| formula | symmetry | case | theory | remark | result |
|---|---|---|---|---|---|
| Pt_i in amorphous TiSi | - | largest-void insertion with ionic relaxation, mean of the per-site values | DFT-r2SCAN | this method missed its lab check; a learned potential made the glass; single hops understate the barrier to diffusion | migration barrier of the lowest-energy single hop, relative to its starting site 1.44 eV; solution energy at the transition state of the lowest-barrier hop (bulk Pt reference) 0.09 eV |
| ZrB2 | P6/mmm | interstitial Cl, most stable site, Cl next to 2 B, Cl taken from HCl with release of H2 | RPBE on rescaled r2SCAN geometries | not checked against measurements | solution energy without ZPE correction 12.00 eV; solution energy including r2SCAN zero-point energy 12.05 eV |
| CoSi₂ (cobalt disilicide) | #225 | Sb on Si's site near Si on Co's site | RPBE | not checked against measurements; probably only metastable against splitting into two defects | E_f − E_f(Sb_Co) -0.17 eV |
| CH₃CH₂CH* → CH₃CH₂C* + H* step on Al-terminated D0₂₃-ZrAl₃(110) | - | - | r2SCAN+rVV10//rev-vdW-DF2 | not checked against measurements | energy of reaction with all species adsorbed separately 0.49 eV |
| InAlP₂ (P-4m2) with S replacing 3.12% of the P atoms, i.e. 6.8×10²⁰ S atoms per cm³ | - | chemically ordered alloy, periodic neutral impurities, r2SCAN lattice of the undoped host, spin-orbit coupling neglected | TASK on r2SCAN geometries | the same calculation in HSE06 missed its lab check; the band is ill-defined at some k-points; the sampled k-points may miss some valleys | EF − E_VBM 2.715 eV; electron optical mass 0.456 m₀; bare plasma energy 1.44 eV |
| one Mg adatom on defective free-standing monolayer 1T-PtSe₂ (one Pt vacancy) | - | - | rev-vdW-DF2 on r2SCAN+rVV10 geometries | the same calculation in r2SCAN+rVV10 missed its lab check; may not be converged | transition-state energy relative to the isolated atom, for passage through the sheet -1.02 eV; ETS for penetration vs. adatom on the pristine sheet -0.30 eV |
| reaction Ir(EtCp)(CO)2* → Ir(EtCp)(CO)* + CO* on Ir(111) precovered with 5.6 CO per nm² | - | slab cell with a surface area of 1.61 nm² | rev-vdW-DF2 | this method missed its lab check on clean surfaces' barriers; it binds differently on the clean surface | transition-state destabilisation relative to the clean surface, both energies referenced to the gas (positive = less stable) 0.83 eV |
| Zn impurity at the (213̄1) twin boundary of hcp Ru | - | 1 solute atom per 0.93 nm² | DFT-PBEsol | the same calculation in r2SCAN missed its lab check | solute binding energy at the most stable site relative to a substitutional site in bulk Ru, negative if bound -0.63 eV |
| bare Ge(100), with buckled dimers (p(2×2)) | - | N atom (in C9H17N2Zr; bonded to 2 C and Zr) of the adsorbed product of the step ZrCp(NMe2)3 → Zr(C5H5)(NMe2)2* + NMe2*, coverage 0.78 per nm² | PBEsol ΔSCF on r2SCAN+rVV10 geometries | its lab check passed, but had no case like this; the product may have lower forms | N 1s core-level binding energy (CLBE, from the surface's pre-adsorption vacuum level, aligned to one measured peak) 403.42 eV |
| InAlP₂ (space group P-4m2) in which Ge replaces 3.12% of the In atoms (3.4×10²⁰ cm⁻³) | - | chemically ordered alloy, periodic neutral impurities, r2SCAN lattice of the undoped host, spin-orbit coupling neglected | DFT-r2SCAN | not checked against measurements | supercell magnetic moment per dopant atom 0.70 μ_B; local spin moment m_Ge 0.11 μ_B; magnetic moment on the neighbours of Ge 0.20 μ_B |
| reaction Co(EtCp)2* → Co(EtCp)* + (EtCp)* on Co(0001) | - | - | RPBE//rev-vdW-DF2 | the path may rise further; only an estimate, as no saddle converged; the reactant is unbound in this method, so this means little | forward activation barrier from the adsorbed reactant 1.98 eV |
| bare Mo(110) surface | - | gain peak (mostly the bend of CH bonded to two C and two Mo) in the infrared difference spectrum (after less before, reacting groups only, field normal to the surface, 20 cm-1 line width) of the step C5H5* → C5H4* + H* (earlier: Cp is adsorbed alone), 1.1 nm² per periodic cell | r2SCAN+rVV10 | not checked against measurements; the product may have lower forms | IR intensity increase ΔI per cell, as one line of the same peak height 1.4 km/mol |
| product complex for the gas-phase ligand-exchange reaction MoCl₅ + Al(C₂H₅)₃ → Mo(C₂H₅)Cl₄ + Al(C₂H₅)₂Cl | - | multiplicity: doublet | PBE0-D3(BJ)//ωB97X-D3(BJ) | not checked against measurements | H_rel (298 K, separated reactants as zero) -189.0 kJ mol⁻¹ |
| polar o-phase (Pca21) ZrO₂ (111) film with 6 layers of metal ions and vacuum on both sides | - | polar axis c, with 1 × (OH⁻ added on the positive face and H⁺ added on the negative face), doped with 1 Si for Zr per 46 Å² cell, dopants in the outermost cation layer at the polarization's positive face | r2SCAN+rVV10 | not checked against measurements; sensitive to the arrangement of H; the k-mesh can miss a band edge | ionisation energy EI on the P+ side 7.04 eV; VBM depth below the vacuum level of the negative polar face 6.31 eV; electron affinity (EA) on the face with positive polarisation charge 2.90 eV; Eea (negatively polarised face) 2.18 eV; theoretical energy gap (counting any surface states) 4.14 eV |
| a (001) superlattice of rock-salt MgO and ZnO | - | 2 and 1 cation planes in turn, stress-free, space group I4/mmm, pseudocubic axes a ≤ b, single domain at 0 K and fixed strain | DFT (LDA) | not checked against measurements; r2SCAN+rVV10 misses the rise in permittivity seen in real (Be,Mg)O films | relative permittivity perpendicular to the layers, evaluated between ±1 MV/cm 12.3; induced polarization perpendicular to the layers at E = 1 MV/cm 1.00 μC/cm2; energy storage density (ESD) for a cross-plane field of 1 MV/cm 0.50 J/cm³ |
| the reaction SiH2SiH2* → 2 SiH2* on Ni-terminated δ-Ni2Si(100) (axes b < a < c) precovered with 2.9 PF3 per nm² | - | 1.05 nm² cell | harmonic transition-state theory on optB88-vdW//rev-vdW-DF2 | the same calculation in rev-vdW-DF2 missed its lab check on clean surfaces' barriers; the layer rearranges into a higher form than its reference, and a lower one may exist; an earlier saddle may be higher | log10 kf(200 °C) in s⁻¹ 2.9; log10 kf(300 °C) in s⁻¹ 4.7; log10 kf(400 °C) in s⁻¹ 6.0; log10 of the reverse reaction rate per site in s⁻¹ at unit coverages and 300 °C 7.0 |